DFT results

[PBE+U] orthorhombic AgF₁₀V₃ (Fdd2, #43): calculated E_CBM − E_VBM over the mesh k-points only (may exceed the true Eg, taken as 0 if below 0.1 eV) = 1.33 eV
[PBE+U] orthorhombic EuHo₂O₄ (Pnma, #62) (remark: 4f levels left out): calculated E_CBM − E_VBM over the mesh k-points only (may exceed the true Eg, taken as 0 if below 0.1 eV) = 1.60 eV
[PBE+U] Cu2V4O9 (P-3c1): calculated E_CBM − E_VBM over the mesh k-points only (may exceed the true Eg, taken as 0 if below 0.1 eV) = 0.00 eV
[PBE+U] orthorhombic CdF₇Li₂V (Imma, #74): calculated E_CBM − E_VBM over the mesh k-points only (may exceed the true Eg, taken as 0 if below 0.1 eV) = 2.06 eV
[r²SCAN] orthorhombic MnNa₃O₄Pd (Cmcm, #63): calculated E_CBM − E_VBM over the mesh k-points only (may exceed the true Eg, taken as 0 if below 0.1 eV) = 1.33 eV
[PBE+U] HgMnV3O10 (C2/m): calculated E_CBM − E_VBM over the mesh k-points only (may exceed the true Eg, taken as 0 if below 0.1 eV) = 0.41 eV
[GGA-PBE] hexagonal BMgMn (P6₂22, #180): calculated E_CBM − E_VBM over the mesh k-points only (may exceed the true Eg, taken as 0 if below 0.1 eV) = 0.00 eV
[PBE+U] GdFeB4 (Pbam): calculated E_CBM − E_VBM over the mesh k-points only (may exceed the true Eg, taken as 0 if below 0.1 eV) = 0.00 eV